crystal  symmetry  functional  bulk modulus [GPa]
HfWO₄  Pc  PET-OMAD-S (machine-learned potential)  242